* thermal ALD of W on W(110) from WBr5, then HI, then H2, doses: 10 Pa for 2 s then 100 Pa for 10 s then 100 Pa for 10 s, with 5 s purges: a mean-field microkinetic model on RPBE//rev-vdW-DF2 (worse than guessing on published processes) (remark: this model missed its lab check; depends on steps whose barriers are unknown; no growth of W; that may be false, as this functional puts deposition too far uphill) net W growth per cycle (100 °C) 0.00 atoms/nm², net W growth per cycle (200 °C) 0.092 atoms/nm²